First-principles data

According to r2SCAN, a (11-20) film of Ta3TiC4 (about 8 Å thick ({110} on the underlying cubic axes), with Nb for the outermost Ta) has a workfunction of 3.7 eV.
According to PET-OMat-S (machine-learned potential), Fe2Co3Ir7 [Cmmm] has an E_form of 0.0 eV atom⁻¹.
According to r2SCAN, the (010) surface of Ti2Mo3Si3 [Ibam] (9.7 Å film) has a workfunction of 4.6 eV.
According to r2SCAN+SOC, the (10-10) Nb2PtAl3 surface [P63/mmc] (slab thickness = 9.0 Å) (remark: doubtful: it includes the strain energy of another functional's geometry) has a specific surface energy of 2.1 J/m^2.
According to PBEsol, Hf3Zn2 [P4/mmm] has a V/N of 18 A^3/atom.
According to PBEsol, MgGdAg [P-62m] (remark: not the ground state) has a D(E) averaged from about 0.2 eV below to about 0.2 eV above EF of 1.138 states/eV per atom, a spin polarisation of the electronic states near the Fermi level of -13.58 % and a maximum local spin moment of 7.080 μ_B.
According to HSEsol, the (11-20) TiWN2 surface [P3m1] (slab thickness = 7.6 Å) (remark: doubtful: it includes the strain energy of another functional's geometry) has a specific surface energy of 1.3 J/m^2.
At the HSE06 level, Cu incorporated on the Cd sublattice in Ag2CdSiSSe3 [Cm] (1 out of 4) shows a theoretical max. energy gap near EF of 1.178 eV, a theoretical E_gap (HOMO-LUMO) of 0.000 eV, a net spin magnetisation per cell of 1 μ_B and a maximum local spin moment of 0.300 μ_B.